Computed values

Calculations on a Si dangling bond (backed by two N and one O) with added Cl near the interface of SiO2 on Si3N4 (at a depth of 0.7 Å in amorphous Si₃N₄ from interface 2) with HSE06 (remark: one site in one model) yield a net spin moment of the cell at charge 0 of 0.00 Bohr magnetons, a closest-neighbor bond length of the Cl atom, to Si, charge state 0 of 2.023 Å and an IAO partial charge on Cl (charge state 0) of -0.26 e. With rev-vdW-DF2//r2SCAN+rVV10, we obtain for the reaction SiHCl3(g) → SiCl3* + H* (dissociative adsorption) at neighbouring atoms of two dimers in one row (bare Ge and bare Ge) on 2×1 reconstruction of the clean Ge(001) surface (in-plane supercell area 2.56 nm²) (remark: not checked against measurements) an adsorption energy before reaction (negative if bound) of -0.38 eV and a reaction energy relative to the separated reactants of -1.24 eV. With rev-vdW-DF2, we obtain for CO adsorbed on W(110) (slab cell with a surface area of 1.14 nm²) (remark: a forced packing, past saturation) an electron work function at a surface coverage of 17.6 nm⁻² of 7.11 eV and an average Bader charge per adsorbate at a coverage of 17.6 nm⁻² of -0.40 e. With HSE06-D3(BJ)//r2SCAN+rVV10, we obtain for the ligand transfer F* + TiCl4 → Cl* + TiFCl3, which hands Cl to the added Zr atom (originally bonded to 6 F) on β-ZrF₄(100) bearing one additional ZrF₄ unit (1.54 nm² slab cell) (remark: r2SCAN+rVV10 missed its lab check on barriers; a higher saddle may lie on the way; a lower path may exist; the saddle may be that of another motion; this method's largest rise lies between other states) a barrier height measured from the adsorbed state of 0.05 eV, a saddle-point energy relative to the separated reactants of -0.95 eV, an ETS − E_intermediate for the reverse step of 0.16 eV and an overall barrier including desorption (largest rise from any state to a later one) of 1.06 eV.